Simulation summary

Within DFT (r2SCAN), the (Zr(La)–Si(La)) defect complex in hexagonal lanthana (P-3m1, trigonal) (charge state +2) (remark: such values missed their lab check, which had only other elements) is found to have an initial-state La 3d binding-energy shift from the perfect crystal (mean over 2 atoms 3.2 Å from the defect's centre) of 0.46 eV, an initial-state La 3d binding-energy shift from the perfect crystal (one atom 4.9 Å from the defect's centre) of 0.48 eV and an initial-state La 3d binding-energy shift from the perfect crystal (one atom 5.1 Å from the defect's centre) of -0.03 eV.